Calculated properties

At the HISS level, RuCo2Ni2 (R-3m) (+1.6% equibiaxial strain in (0001)) shows a net magnetic moment μ of 1.46 μB/atom. At the DFT-HSE06 level, Be2CdZnTe4 (P3m1) shows a calculated direct band gap of 2.284 eV.